Computed values

Pt7Ag2 [P-31m] was studied in DFT-PBEsol, where its theoretical E_g equals 0.00 eV.
The (001) surface of KLiCu2Br4 [I222] (4.2 Å film) was studied in DFT-HSE06, where its theoretical direct gap E_g,dir equals 4.161 eV.
The (101) surface of Mg5Sc4 [I4/mmm] (8.4 Å film) was studied in DFT-r2SCAN, where its DOS within ~0.2 eV of E_F equals 1.436 states/eV per atom.
RbAgBr3 [I4/m] was studied in DFT (LDA) (remark: doubtful: it includes the strain energy of another functional's geometry), where its E_f equals -1.14 eV atom⁻¹.
Sr_Y in YRu2CP [C2/c] (1/6 substitution) was studied in DFT-PBEsol, where its DOS within ~0.4 eV of E_F equals 0.387 states/eV per atom.
Neutral V_F (5-fold site) in Rb3NaBe2F8 [P-3m1] (28 atoms per supercell) was studied in HLE17, where its total magnetization of the cell equals 1.029 μ_B and its highest spin magnetic moment among all atomic sites equals 0.185 μ_B.
Mn_Nb in fergusonite lutetium niobate [C2/c] (25% Mn doping) was studied in DFT-PBEsol, where its total magnetization of the cell equals 2 μ_B and its highest spin magnetic moment among all atomic sites equals 1.500 μ_B.
Neutral V_Mg (next to 2 Bi, 4 Mg and 6 Sn) in Mg6Sn5Bi [C2/m] (24 atoms per supercell) was studied in r2SCAN+rVV10, where its DOS within ~0.4 eV of E_F equals 0.377 states/eV per atom.
Within DFT-r2SCAN, Ni_Mn in MnFe3Co3Pt [P4mm] (1/4 substitution) (remark: not the ground state) is found to have a DOS within ~0.4 eV of E_F of 0.793 states/eV per atom, a spin polarization ratio near the Fermi energy of -61.12 %, a total magnetization of the cell of 67 μ_B and a highest spin magnetic moment among all atomic sites of 3.507 μ_B.
H substituting for O (site 3 of 4) in β-Sr2SiO4 [P21/c] (1 in 16) was studied in DFT-PBEsol, where its total magnetization of the cell equals 1 μ_B and its highest spin magnetic moment among all atomic sites equals 0.119 μ_B.
The (0001) surface of hcp calcium [P63/mmc] (12.8 Å thick film) was studied in r2SCAN+D4 (remark: doubtful), where its DOS within ~0.2 eV of E_F equals 1.290 states/eV per atom.
The (001) surface of Mn5Ga6 [Immm] (5.9 Å thick film) was studied in DFT-r2SCAN, where its DOS within ~0.2 eV of E_F equals 0.528 states/eV per atom and its highest spin magnetic moment among all atomic sites equals 3.997 μ_B.
The (110) surface of MgHf2Ir3 [P4/mmm] (6.7 Å thick film) was studied in MGGAC (remark: doubtful), where its DOS within ~0.2 eV of E_F equals 0.528 states/eV per atom.
Cu4SiGeSe6 [Cm] was studied in MACE-MPA-0 (machine-learned potential), where its v_t (polycrystal) equals 1.994 km/s and its Debye temperature derived from elastic moduli equals 238.2 K.
The (110) surface of VMnFeGa [F-43m] (4.0 Å film) was studied in DFT-r2SCAN (remark: doubtful), where its workfunction equals 4.38 eV.
Within WC, BaCaPt [P4/nmm] (remark: doubtful) is found to have a DOS within ~0.2 eV of E_F of 0.520 states/eV per atom.